DFT results

formula; symmetry; case; method; remark; result
cubic boron monoarsenide; No. 216; point defect Cuᵢ, charge +1; r2SCAN + T-matrix; not checked against measurements; resonance frequency for phonon scattering 3.1 THz
gas-phase reaction WHF5 → WF4 + HF; -; -; PBE0-D3(BJ); not checked against measurements; "one-step enthalpy of the transition state relative to the reactants at 298 K 144.2 kJ/mol; molar entropy of activation for one step at 298 K and 1 bar 10 J/(mol K)"
monoclinic HfO₂(010) sandwiched between TiN(001) electrodes; -; "N atom (bonded to 5 Ti at 2.04 to 2.18 Å and 1 Hf at 2.68 Å; in the electrode's outer plane) in a stack"; PBEsol ΔSCF on r2SCAN geometries; "atoms' shifts narrowly missed their lab check; one small model of the interface; the stack has a lower, rebuilt form"; "BE(N 1s) from the Fermi level after calibration against a single measured line 397.15 eV; relative N 1s binding energy (mean line inside the electrode set to zero) -0.11 eV; initial-state contribution to the N 1s core-level shift relative to the mean line inside the electrode -0.13 eV; total minus initial-state N 1s core-level shift, both referenced to the mean line inside the electrode 0.02 eV"
H-terminated Ge(100)-(2×1) (one H per dimer atom); -; gain peak (mostly the rock of CH3 bonded to N) in the infrared difference spectrum (after less before, reacting groups only, field normal to the surface, 20 cm-1 line width) of the step Ge-H* + SiMe3(NMe2) → Ge-NMe2* + SiHMe3, 1.3 nm² cell; r2SCAN+rVV10; "not checked against measurements; this method's intensities are noisy on Si and Ge, and weak ones by twofold or more; the product may have lower forms"; integrated absorption intensity A gained per cell, as for one IR line of equal height 1.4 km/mol
amorphous Al2O3 with 7.2 OH per nm²; -; "reaction Mo(CO)6 → Mo(CO)5* + CO at a full inhibitor layer of butyltrihydroxysilane (bound by Si(nBu)(OH)3 + OH* → SiC4H11O3* + H2O; 3.6 per nm²), less one molecule per cell,, 1.11 nm² cell, gas at 10 Pa"; transition-state theory on ωB97M-V//r2SCAN+rVV10; "not checked against measurements; one patch of a glass that a learned potential made; the slab has a lower form; with estimated vibrations"; log10 k_fwd (k_fwd in s⁻¹, adsorbed reactant) at 250 °C -9.8
MeOH adsorbed on hydroxylated bixbyite Y2O3(111), with 3.1 bridging OH per nm²; -; coverage 0.52 per nm², intact; r2SCAN+rVV10; a bond of the surface opens; "substrate deformation energy E_def,sub 0.30 eV; adsorbate distortion energy 0.13 eV; interaction term of the adsorption energy, with adsorbate and surface in their deformed geometries -1.57 eV; nonlocal dispersion component of E_ads -0.17 eV; ΔE_ZPE on adsorption 0.04 eV; maximum harmonic frequency of the adsorbate 3098 1/cm"
second intermediate for Si-N bond breaking in Si3N4 wet etching by aqueous H₃PO₄ (cluster model Si(NHSiH₃)(NH₂)₂-NH₂); -; "3 further explicit waters, etchant at 1 mol/L, associative path; at this point: adduct"; ωB97M-V/SMD//B3LYP-D4; -; "WBI(Si–N_leaving) 0.46; IAO net charge q(Si) of the central atom 1.74 e; IAO charge q(N) of the leaving atom -0.77 e; Wiberg bond index of the newly formed Si–O bond 0.69"
insertion reaction WF₆ + SiH₂ → W(SiH₂F)F₅ in the gas phase; -; -; transition-state theory with Eckart tunneling on PW6B95-D3(BJ)//ωB97X-D3(BJ); "the same calculation in ωB97M-V missed its lab check on rates; may be far slower at low pressure"; "log10 k_HPL at 100 °C (k in cm³/molecule/s) -13.1; log10 k_HPL at 200 °C (k in cm³/molecule/s) -12.9; log10 k_HPL at 300 °C (k in cm³/molecule/s) -12.8; log10 k_HPL at 400 °C (k in cm³/molecule/s) -12.7"
(101) surface of α-cristobalite SiO₂ with a single-silanol density of 4.9 nm⁻²; -; "surface O atom (bonded to Si, and to W of the adsorbate; 0.1 Å above the adsorbate-free surface's top heavy atom) beside the adsorbed product of the step O-WF5* + NH3 → O-WF4(NH2)* + HF (earlier: WF6 binds at O-H and loses F as HF), coverage 0.61 per nm²"; r2SCAN+rVV10; the product may have lower forms; "bond length d(O-Si) 1.65 Å; interatomic distance of the O-W bond (substrate to adsorbate) 1.83 Å"
the gas-phase dissociation Mo(OEt) → Mo + OEt; -; -; CCSD(T)//ωB97X-D3(BJ); "not checked against measurements; a structure keeps a stray imaginary mode"; BDE at 0 K 3.07 eV
homogeneous gas-phase protolytic reaction between InCl₃ and HI producing InCl₂I and HCl; -; -; transition-state theory with Eckart tunneling on ωB97M-V//ωB97X-D3(BJ); "this method missed its lab check on rates; overstated, as the saddle lies below the reactants"; "log10 k_HPL at 100 °C (k in cm³/molecule/s) -12.1; log10 k_HPL at 200 °C (k in cm³/molecule/s) -12.3; log10 k_HPL at 300 °C (k in cm³/molecule/s) -12.4; log10 k_HPL at 400 °C (k in cm³/molecule/s) -12.4"
appearance of O⁺ from gaseous ReOF₂ under electron impact (co-products: ReF₂ + 2 e⁻); -; -; B2GP-PLYP-D3(BJ)//ωB97X-D3(BJ); not checked against measurements; thermochemical onset at 0 K 20.67 eV